With PBEsol on HSE06 geometries, we obtain for the Nb-F pair (Nb_{Hf}–F_{i}) in baddeleyite-type hafnium oxide (charge -2, spin 1, about C1 symmetry, nucleus: Hf with 7 O at 2.01 to 2.27 Å, 3.37 Å from the atom with the most spin) (remark: hardly checked against measurements for such a metal; the isotropic part lacks core polarization) a Hf-177 isotropic HFCC of 8.44 MHz and a dipolar ¹⁷⁷Hf hyperfine coupling constant T (A∥ = a_iso + 2T) of -0.17 MHz.